- InTl2GaSe4 [P2/m], (110) surface, 17.0 Å film: GGA-PBEsol CBM depth below vacuum 4.47 eV
- ordered Hf0.75Ti0.25Se2 [P2/m], Br_Se center (site 3 of 4), on 1 of 16 sublattice sites: optB88-vdW ΔE_sub -0.22 eV
- L10 NiCu [P4/mmm], (110) surface, 14.0 Å film: DFT-LDA (remark: doubtful: it includes the strain energy of another functional's geometry) γ_surf 2.46 J m-2
- L12 FeNi3 [Pm-3m], (111) surface, 6.0 Å film: GGA-PBE magnetization M 1.25 μ_B/atom
- C2CrTi (11-20) surface [R-3m], 8.8-Å-thick slab: PET-OMAD-S (machine-learned potential) γ_surf 2.93 J m-2
- InGaSe2, sheet: PBE+D3(BJ) (remark: doubtful: it includes the strain energy of another functional's geometry) mixing enthalpy ΔH_mix with respect to InSe and GaSe in the same 2D structure 8.831 meV/atom
- ZrTiO4 [Pmma], (100) surface, 3.9 Å film: GGA-PBEsol γ_surf 0.71 J m-2
- ordered MoSe0.5Te1.5 [P3m1], Fe_Mo center (next to 6 Te), doped at 1 in 8, biaxially strained by -2.25% in the (0001) plane: rev-vdW-DF2 (remark: doubtful) total magnetic moment per cell 2.004 μB